First-principles data

1. clean Cu(111) surface, reaction CoCp(CO)2 → Co(C5H5)(CO)* + CO* (CoCp(CO)2 = dicarbonyl(cyclopentadienyl)cobalt) at a full inhibitor layer of acetic acid (bound by AcOH → C2H3O2* + ½ H2; 6.7 per nm²), less one molecule per cell,, 1.48 nm² periodic slab, gas held at 10 Pa: transition-state theory on optB88-vdW//r²SCAN+rVV10 (remark: not checked against measurements; the inhibitors move aside, over an unknown barrier; the product can fall back, so it assumes a further step that takes 1 s; with estimated vibrations) log10 of net reaction events per site per second at 150 °C, disregarding competing reactions -22.6, log10 of net reaction events per site per second at 250 °C, disregarding competing reactions -20.9, log10 of net reaction events per site per second at 350 °C, disregarding competing reactions -19.6
2. dried a-SiO2 with strained, exposed Si sites and 1.4 free OH/nm², reaction C6H6N* + H2 → aniline + H* at a full inhibitor layer of aniline (bound by aniline → C6H6N* + H*; 1.4 per nm²), 1.45 nm² periodic slab, gas held at 10 Pa: transition-state theory on rev-vdW-DF2//r²SCAN+rVV10 (remark: r2SCAN+rVV10 missed its lab check on layers' densities and losses; a higher saddle may lie on the way; a lower path may exist; one patch of a glass that a learned potential made; the slab has a lower form) log10 of net reaction events per site per second at 150 °C, disregarding competing reactions -24.4, log10 of net reaction events per site per second at 250 °C, disregarding competing reactions -19.2, log10 of net reaction events per site per second at 350 °C, disregarding competing reactions -15.7, log10 of net reaction events per site per second at 450 °C, disregarding competing reactions -13.2